First-principles data

According to LAK on r2SCAN geometries, a Ga atom (bonded to 4 O; 3.88 Å from the defect) at an O vacancy (charge 0; the missing O was bonded to 3 Ga; nearest metals Ga at 1.6 Å, Ga at 1.6 Å, Ga at 2.9 Å, Zn at 3.7 Å and Ga at 3.7 Å) in a-Ga-Zn-O (cation ratio Ga:Zn = 5:1) (remark: such values missed their lab check; a learned potential made the glass) has a C_Q(⁷¹Ga) of 11.3 MHz.
At the LAK on r2SCAN geometries level, a Ga atom (bonded to 4 O; 3.57 Å from the defect) at an O vacancy with one H 3.5 Å away (charge -1; as H on metal; the missing O was bonded to 1 In, 1 Ga and 1 Zn; the metals nearest to the vacant site are Zn at 1.7 Å, In at 1.9 Å, In at 2.4 Å, Zn at 3.3 Å and In at 3.4 Å) in a-In–Ga–Zn–O with cation ratio In:Ga:Zn = 2:1:2 (remark: such values missed their lab check; a learned potential made the glass; it may ionize in a larger cell; metals trap two of the electrons, and in HSE06 such forms are almost never as stable as charge +1) shows a C_Q(⁷¹Ga) of -6.3 MHz.